Computed values

Calculations on the Sm_Ca defect in Nb2Ca4O9 (space group P21/c) (Wyckoff 4e, x = 0.29, y = 0.5, z = 0.77) with r2SCAN with HSE06 band edges (remark: further charges may be stable) yield a zero phonon line (hole capture at charge 0) of 4.35 eV, a relaxation energy (hole capture at charge 0) of 0.86 eV, a mean phonon energy (hole capture at charge 0) of 80 meV, a lower bound on the Huang Rhys factor (hole capture at charge 0) of 10.7, a classical barrier to nonradiative capture (hole capture at charge 0) of 3.57 eV and an emission peak if radiative (hole capture at charge 0) of 3.49 eV.
Calculations on As on Se's site in CsTeSe3 (space group P21/c) (site 4e at 0.45 0.2 0.58, in the growth that favours it most) with r2SCAN+rVV10 with HSE06 band edges (remark: further charges may be stable) yield a formation energy with Fermi level in mid gap of 0.55 eV.